Compound	Symmetry	Theory	Result
rhombohedral COV$_{2}$	R3m, no. 160	GGA-PBEsol	resistivity times mean free path, ρλ (mean over directions) 7.579 10⁻¹⁶ Ω m²; resistivity times mean free path, ρλ (in the basal plane) 6.657 10⁻¹⁶ Ω m²; resistivity times mean free path, ρλ (along c) 10.48 10⁻¹⁶ Ω m²; Poisson's ratio (Hill average) 0.289; longitudinal speed of sound in a polycrystal 8.016 km/s; transverse speed of sound in a polycrystal 4.364 km/s
rhombohedral SSe$_{5}$Sn$_{3}$	R3, no. 146	r2SCAN+D3(BJ)	lattice constant a 6.576 Å; lattice constant c 18.58 Å; density 5.605 g/cm³; mean distance to the nearest neighbour 2.654 Å; shortest distance from Se to its first shell of neighbours 2.693 Å; longest distance from Se to its first shell of neighbours 2.715 Å